Computed values

According to HSE06, H interstitial near the SiO2–Si(110) interface (3.4 Å from interface 2 into the Si, q = +1: bonded to 2 Si, q = -1: bonded to 1 Si) (remark: one site in one model) has a net spin magnetic moment in charge state 0 of 1 μ_B, a distance from the H atom to its nearest bonded neighbor, Si, in the 0 charge state of 1.644 Å, an IAO partial charge on H (charge state 0) of -0.10 e and a largest Hirshfeld-projected spin on any one atom, an Si atom, charge state 0 of 0.29 μ_B.

At the r2SCAN level, a Ga atom (bonded to 5 O; 3.86 Å from the defect) at an O vacancy (charge 0; the missing O was bonded to 1 Ga and 2 Zn; nearest metals Zn at 1.4 Å, Zn at 1.6 Å, Ga at 1.6 Å, Zn at 3.5 Å and Ga at 3.6 Å) in low-density amorphous structure of InGaZnO4 at 5.24 grams per cubic centimetre (remark: such values missed their lab check; a learned potential made the glass; the sign means little, as η is near 1) shows a ⁷¹Ga quadrupole coupling constant (C_Q) of 8.5 MHz and a η_Q of 0.99.

At the HSE06 (relaxed in HSE06) level, Cl on O's site in amorphous Ga-Zn oxide (Ga:Zn = 1:2) (at an O site originally bonded to Ga at 1.85 Å, Zn at 1.97 Å, Zn at 2.02 Å, Zn at 2.12 Å) (remark: a learned potential made the glass; not checked against measurements; one site in one model; the ion has left its site, so it's more like an interstitial near a neutral vacancy) shows a (-1/+1) transition level below the conduction band of 0.00 eV.

According to r²SCAN+rVV10, a free-standing (111) film of 4 cation layers cut from polar orthorhombic (Pca21) HfO2 (polar axis c, bare) (remark: not checked against measurements; includes the effect of the field from its faces' net charge) has a slab energy in excess of the bulk crystal divided by the total area of both surfaces of 1.723 J/m² and an E − E(bulk monoclinic P21/c) of 648.6 meV per cation.

At the harmonic transition-state theory on optB88-vdW//rev-vdW-DF2 level, the reaction RuO(OH)* + H* → RuO* + H2O* on Al-terminated RuAl(100) (remark: the same calculation in rev-vdW-DF2 missed its lab check on barriers; a lower path, on which other bonds change too, may exist; a lower minimum than the products' lies just after the saddle; only an estimate, as no saddle converged) shows a log₁₀(k_−1/s⁻¹), reverse step, per site with θ = 1 for each reacting adsorbate, T = 300 °C of 12.9.

According to optB88-vdW//rev-vdW-DF2, MoO(OH) on the Si-terminated (110) surface of Mo3Si (remark: the same calculation in rev-vdW-DF2 missed its lab check) has an energy of formation from Mo(s), H2O(g) and H2(g) of -1.52 eV.

According to CCSD(T)//ωB97X-D3(BJ), gas-phase dissociative attachment (e + RuF(CO)3 → CO + RuF(CO)2⁻) (remark: not checked against measurements) has a thermodynamic energy threshold E_thr at 0 K of -1.74 eV.

According to r2SCAN, an O atom (neighbours Ga at 1.81 Å (which has 4 O), Ga at 1.83 Å (4 O), Zn at 2.04 Å (4 O); 2.28 Å from the defect) at an O vacancy (charge +2; the missing O was bonded to 1 Ga and 3 Zn; nearest metals Zn at 2.0 Å, Zn at 2.3 Å, Zn at 2.5 Å, Ga at 3.2 Å and Ga at 3.2 Å) in amorphous GaZnO_x (Ga/Zn = 1/1) (remark: such values missed their lab check; a learned potential made the glass; includes a lasting rearrangement of the glass) has a C_Q(¹⁷O) of 5.69 MHz and a η_Q of 0.53.

According to HSE06, the Si_i defect in cubic aluminum phosphide (remark: a lower state may be missing; a charge may not be stable; this method missed its lab check on levels) has a 300 K emission peak width (FWHM) for capture of a VBM hole by the +1 charge state of 0.46 eV.

According to B2GP-PLYP-D3(BJ)//ωB97X-D3(BJ), gaseous Mg(EtCp) (name: (ethylcyclopentadienyl)magnesium) (remark: not checked against measurements) has a vertical ionisation energy (VIE) of 6.63 eV, a first adiabatic ionization energy of 6.43 eV, a vertical EA of 0.68 eV, an adiabatic electron affinity (AEA) of 0.99 eV and an anion vertical electron detachment energy (VEDE) of 1.24 eV.

According to r²SCAN on r²SCAN+rVV10 geometries, a free-standing (-101) slab of monoclinic (P21/c) Hf0.5Zr0.5O2 with 8 cation layers (Hf and Zr alternating from plane to plane, clean and uncapped) (remark: not checked against measurements) has a surface energy (mean of both faces) of 1.53 J/m², an E − E(bulk monoclinic P21/c) of 417.6 meV per cation and an abs(E_vac(top face) − E_vac(bottom face)) of 0.00 eV.

According to transition-state theory on r²SCAN+rVV10, the reaction Si-O + HCl → Si-Cl + H-O of one molecule with one Si-O bond in P2O5-SiO2 glass with an atomic ratio Si:P of 8:1 (model composition Si32P4O74) (single site chosen for a low-energy product: bond length 1.63 Å, Si under attack with 4 O neighbors, departing O with 2 Si neighbors and a bond angle of 137°) (remark: not checked against measurements; the glass is a bond-switching model; rough, as the saddle's unstable mode wasn't resolved; the starting state may be no true minimum; no tunnelling or back reaction) has a log10 prefactor (s⁻¹, incl. ZPE term, 25 °C) of 9.9, a base-10 logarithm of the unimolecular rate constant in s⁻¹ for reaction of the pre-reactive complex at 400 °C of -9.4, a log10 prefactor (s⁻¹, incl. ZPE term, 400 °C) of 10.1, a base-10 logarithm of the unimolecular rate constant in s⁻¹ for reaction of the pre-reactive complex at 900 °C of -1.1 and a log10 prefactor (s⁻¹, incl. ZPE term, 900 °C) of 10.1.

According to r2SCAN, fcc Au Σ9 (221)[1-10] symmetrical tilt grain boundary with Tl impurity (one solute per 0.77 nm² of boundary area) (remark: not checked against measurements) has a surface binding energy of the solute relative to a substitutional site in bulk Au, negative for binding, for the site inherited from the cleaved boundary of -1.14 eV.

According to ωB97M-V/C-PCM//B3LYP-D4, the aqueous cleavage of the Al-O bond of [Al(OH)3-OSi(OH)3]⁻ (a cluster model of a silicate of Al) by H2O2 (keeping its O-O bond) (3 further explicit waters, etchant at 1 mol/L, an alternative to the lowest path found, a path on which the metal first binds the new group) (remark: this method missed its lab check; the metal has fewer neighbors than in many solids, so may react far more easily than its film; the metal may hold too few waters; ωB97M-V's barriers on metals are below measured ones; forms with a further bridge, which can be much lower, were left out) has an activation free energy at 25 °C (largest rise from the reactants or any earlier minimum) of 98.1 kJ/mol.

At the harmonic transition-state theory on RPBE//rev-vdW-DF2 level, the ALD surface step CH3OH* + F* → CH3O* + HF* on Mo(110) with 10.7 nm⁻² of preadsorbed F (periodic surface cell of 1.12 square nanometres) (remark: the layer rearranges into a lower form than its reference; the layer rearranges into a higher form than its reference, and a lower one may exist; the layer has a lower arrangement that the search missed) shows a log10 k_fwd (s⁻¹ per site, unit coverages) at 200 °C of 13.0, a log10 k_fwd (s⁻¹ per site, unit coverages) at 300 °C of 13.1 and a log10 k_fwd (s⁻¹ per site, unit coverages) at 400 °C of 13.1.

At the r²SCAN with HSE06 band edges level, Mo on Cu's site in Cu2O (Pn-3m) (in the growth that favours it most, with chemical potentials relative to the elements of -3.67 eV for Mo and 0 eV for Cu) (remark: not converged with the cell's size; the defect may not keep this charge in a larger cell; an unsure finite-size correction; not checked against measurements) shows a formation energy at the VBM for charge state +3 of 4.31 eV.

According to PBEsol, TiO2 crystallized in the anatase phase ((001) film clamped to the lattice of SrVO3, space group I41/amd, the ideal anatase cell's axes a ≤ b, single domain at 0 K and fixed strain) (remark: the same calculation in r2SCAN+rVV10 missed its lab check) has a through-thickness large-signal dielectric constant κ for a ±1 MV/cm field swing of 29.1, an induced out-of-plane polarisation at a field of 1 MV/cm of 2.48 μC cm⁻² and an energy density ∫E dP on charging to 1 MV/cm along the surface normal of 1.24 J/cm³.

According to B2GP-PLYP-D3(BJ)//ωB97X-D3(BJ), the gas-phase dissociation SnMe3(NEt2) → SnMe2(NEt2) + CH3 (remark: not checked against measurements) has a ΔE_diss(0 K) of 2.76 eV.

According to r2SCAN, Li_Ga-H_i in beta-gallium oxide (most stable geometry for each charge state) (remark: not checked against measurements) has a charge-state +1 relaxation volume, Fermi level pinned to the valence band edge of 3.7 Å3 and a relaxation volume (charge state +1, electron reservoir at the CBM) of 11.0 Å3.

According to r²SCAN+rVV10, a freestanding ZrO2 membrane with (111) faces and 5 cation layers, derived from the cubic Fm-3m polymorph (at +1.5% biaxial strain, bare, held to its symmetry) (remark: the same calculation in HSE06 missed its lab check; keeps its phase only while its symmetry is held; the k-mesh can miss a band edge) has a depth of the bulk valence band maximum below the average of the two surface vacuum levels of 7.05 eV.

According to RPBE, the jump of one solute Sn atom into a neighboring Ir vacancy in Ir (iridium) (No. 225) (jump vector (0, 0.5, 0.5) in fractional coordinates, jump length 2.72 Å) (remark: not checked against measurements) has a forward hop barrier of 0.66 eV.

According to RPBE//r²SCAN+rVV10, the reaction Mo(MeCp)(CO)2(NO) → Mo(MeCp)(CO)(NO)* + CO* (Mo(MeCp)(CO)2(NO) = dicarbonyl(methylcyclopentadienyl)(nitrosyl)molybdenum) on bare (111) face of copper (0.88 nm² periodic slab model) (remark: r2SCAN+rVV10 missed its lab check on barriers; a lower path may exist; the saddle may be that of another motion) has a surface reaction barrier starting from the adsorbed state of 0.11 eV and a ΔE‡ relative to the separated reactants of 1.30 eV.

According to PBEsol on r²SCAN geometries, slip by [010] on (001) in RhSi (rhodium silicide) (No. 198) (glide plane in the 1.43 Å interlayer gap) (remark: not checked against measurements) has a γ_us (normal relaxation only) of 1156 mJ/m².

At the HSE06 on r²SCAN geometries level, a Ga atom (bonded to 4 O; 3.91 Å from the defect) at interstitial H (charge -1; as a hydroxyl; nearest metals Ga at 2.4 Å, In at 2.5 Å, Ga at 3.0 Å, In at 3.3 Å and Ga at 3.3 Å) in amorphous multicomponent oxide with In, Ga and Zn cations in a mole ratio of 1:2:1 (remark: such values missed their lab check; a learned potential made the glass; metals trap two of the electrons, and in HSE06 such forms are almost never as stable as charge +1; includes a lasting rearrangement of the glass; the sign means little, as η is near 1) shows a ⁷¹Ga quadrupole coupling constant (C_Q) of 15.1 MHz.

According to transition-state theory with Eckart tunneling on PBE0-D3(BJ)//ωB97X-D3(BJ), the metathesis reaction NbBr5 + AlH3 → NbHBr4 + AlH2Br in the gas phase (remark: not checked against measurements; in ωB97M-V at 300 °C it's limited by collisions, so only an upper bound; overstated, as the saddle lies below the reactants) has a log10 k at 100 °C (high-pressure limit, k in cm³ molecule⁻¹ s⁻¹) of -9.4, a log10 k at 200 °C (high-pressure limit, k in cm³ molecule⁻¹ s⁻¹) of -9.3, a log10 k at 300 °C (high-pressure limit, k in cm³ molecule⁻¹ s⁻¹) of -9.3 and a log10 k at 400 °C (high-pressure limit, k in cm³ molecule⁻¹ s⁻¹) of -9.3.

At the RPBE level, H at the Mo(110)/bcc Ta(110) coincidence interface (0.63 nm² of interface per solute atom, supercell with 9:8 surface cells, rotation angle 19.5°, in-plane strains in Ta of 1.1% and 1.1%) (remark: the same calculation in r2SCAN missed its lab check; an idealized interface, with no sites tried inside the Ta; an atom of the conductor has entered the other material) shows a Rice-Wang embrittlement energy per solute atom, signed negative for embrittlers and positive for cohesion enhancers, solute ending up on the Mo fracture surface of -0.66 eV.

According to ωB97X-D3(BJ), gaseous LaCl3(SMe2) (name: trichloro(dimethyl sulfide)lanthanum) has a Hirshfeld atomic charge of La of 0.72 e, a per-atom Cl Hirshfeld charge of -0.35 e and a Hirshfeld charge on the dimethyl sulfide ligand of 0.32 e.

At the PBE0-D3(BJ)/SMD//B3LYP-D4 with no outer waters level, the ligand-exchange equilibrium [Si(OH)4] + C2H5NO2 ⇌ [Si(C2H4NO2)(OH)3] + H2O in water (ligand, in any protonation state: glycinate) (remark: not checked against measurements, and ωB97M-V/SMD's mean absolute error on binding constants is 8.1 log units) shows a logarithmic equilibrium constant log K at 25 °C of -5.0.

According to PBEsol, Er-doped tetragonal (P42/nmc) Hf0.5Zr0.5O2 with Er on 18.8% of cation sites and compensating vacancies on 4.69% of O sites (unstressed, disorder represented by a single Hf13Zr13Er6O61 quasirandom cell) (remark: the same calculation in r2SCAN+rVV10 missed its lab check; the tetragonal cell is distorted, and is tetragonal only on average; nearer to cubic than to tetragonal) has a mean static dielectric constant at fixed strain of 31.2, an ε_min^S (static, smallest principal value) of 27.5, a median principal value of the static relative permittivity tensor, constant strain of 28.3 and a highest principal static relative permittivity at constant strain of 37.8.

According to LDA, CaZrO3 (perovskite) (epitaxial (111) film, 0% in-plane biaxial strain, P21/c symmetry, axes a_pc ≤ b_pc ≤ c_pc) (remark: not checked against measurements) has an a of 3.932 Å, a unit cell parameter b of 3.981 Å, a unit-cell dimension c of 3.981 Å, a formula-unit volume of 62.30 Å3, an average bond angle at anions shared by neighboring octahedra of 144.3 degrees and a greatest deviation of any interaxial angle from 90° of 0.8 degrees.

At the RPA@PBEsol//r²SCAN+rVV10 level, HF on amorphous SiO2 (4.1 F per nm²) (associative (non-dissociative) adsorption at 0.69 nm⁻²) (remark: not checked against measurements; one small patch, and a learned potential made the glass; the surface is metastable, as it has a lower form) shows an adsorption energy, negative when adsorption is favourable of -0.23 eV.

At the optB88-vdW//rev-vdW-DF2 level, the reaction MoO2Br2* + SiCl3* → MoO2Br* + SiBrCl3* on Si-terminated hexagonal MoSi2(10-11) (remark: this method puts whole depositions too far uphill) shows a reaction energy at infinite separation of the adsorbed species of 0.37 eV.